| crystal | case | functional | remark | result |
|---|---|---|---|---|
| corundum (Al2O3) | Cl–Cl defect pair (Cl_O–Cl_O), charge +2, atom: O with 3 Al at 1.78 to 1.90 Å, 2.2 Å from the defect | PBEsol ΔSCF on r2SCAN geometries | such values missed their lab check | O 1s core-level binding energy shift from the defect-free crystal -0.40 eV |
| Zr in place of Hf at the 180° domain wall on (100) in polar orthorhombic (Pca21) Hf0.5Zr0.5O2 | with the tetragonal pattern kept and the polar layers in register, cations ordered in planes that alternate along c, charge 0, defect at (0, 0, 0) of the non-polar parent's cell, one defect per 51 Å² of wall | r2SCAN on r2SCAN+rVV10 geometries | not checked against measurements | absolute value of the defect energy difference between the two domains 0.002 eV |
| non-crystalline Ga-Zn oxide of metal composition Ga:Zn = 5:1 | O atom (bonded to 3 Ga; 2.73 Å from the defect) at an O vacancy (charge 0; the missing O was bonded to 3 Ga; nearest metals Ga at 1.6 Å, Ga at 1.6 Å, Ga at 2.3 Å, Ga at 3.3 Å and Ga at 3.7 Å) | LAK on r2SCAN geometries | such values missed their lab check; a learned potential made the glass | ¹⁷O quadrupole coupling C_Q (eQV_zz/h) 5.41 MHz |
| InGaZnO4 (amorphous, low density, 5.53 g/cm³) | O atom (bonded to 1 Ga and 2 Zn; 2.93 Å from the defect) at interstitial H (charge -1; as H on metal; nearest metals Zn at 1.7 Å, In at 1.9 Å, Ga at 3.1 Å, Ga at 3.4 Å and Zn at 3.4 Å) | LAK on r2SCAN geometries | such values missed their lab check; a learned potential made the glass; usually not the lowest form at this charge | ¹⁷O quadrupole coupling C_Q (eQV_zz/h) 4.11 MHz |
| attack of the F⁻ ion on Si(SiH3)3–Cl (a cluster mimicking halogen-etched silicon) with Si–Cl bond cleavage under aqueous conditions | 1 further explicit water, etchant at 1 mol/L, associative path | DLPNO-CCSD(T)/CBS//B3LYP-D4 plus ωB97M-V/SMD solvation | this method missed its lab check; with so few waters the separated reactants lie too high, so the etchant seems too reactive | G(reactant complex) − G(separated reactants) at 25 °C 24.9 kJ/mol; relative Gibbs energy of the intermediate adduct (25 °C, separated reactants taken as zero) -63.0 kJ/mol; Gibbs free energy change from the separated reactants to the product complex at 25 °C -69.0 kJ/mol |
| aqueous-phase attack of the HF2⁻ ion that cleaves the Si–N bond of Si(NHSiH3)3-NH2 (a cluster representing silicon nitride) | 3 added explicit waters, c(etchant) = 1 mol/L, along the associative path | ωB97M-V/C-PCM//B3LYP-D4 | this method missed its lab check | G(reactant complex) − G(separated reactants) at 25 °C 31.1 kJ/mol; Gibbs free energy change at 25 °C from the separated reactants to transition state 1 (Si-F bond-forming step) 50.7 kJ/mol; relative Gibbs energy of the intermediate adduct (25 °C, separated reactants taken as zero) -17.6 kJ/mol; Gibbs free energy of TS2 (Si–N bond cleavage) relative to the separated reactants at 25 °C 9.5 kJ/mol; Gibbs free energy change from the separated reactants to the product complex at 25 °C -46.9 kJ/mol |
| HfCp2Cl2 adsorbed on Si0.5Ge0.5(100)-(2×1), with one H on each dimer atom | molecular adsorbate, areal density 0.82 nm⁻² | r2SCAN+rVV10 | one random arrangement of the alloy | surface deformation energy 0.01 eV; adsorbate contribution to the deformation energy 0.02 eV; E_int between the deformed adsorbate and surface -0.59 eV; nonlocal dispersion contribution to the adsorption energy -0.47 eV |
| gas-phase reaction AlBr3(OH2) → AlBr3 + H2O | - | r2SCAN-D4//PBE0-D3(BJ) | this method missed its lab check | bond dissociation enthalpy at 298 K 106.8 kJ/mol |